Computed values

lead magnesium tin selenide (Pb2MgSnSe4) (P2/m, No. 10) (+2.25% [010] uniaxial strain, lateral dimensions fixed) was studied in hybrid DFT (HSE06), where its calculated smallest direct gap equals 0.290 eV. Within TPSSh, half-Heusler sodium zinc antimonide (F-43m, No. 216) is found to have a calculated smallest direct gap of 0.683 eV.